{"compound": "Be1 Ge1 O4 Pb1", "space_group": "Cm", "method": "a learned potential", "E(lowest other structure from search) − E(this crystal) after MLIP-only relaxation of both [meV/atom]": -14}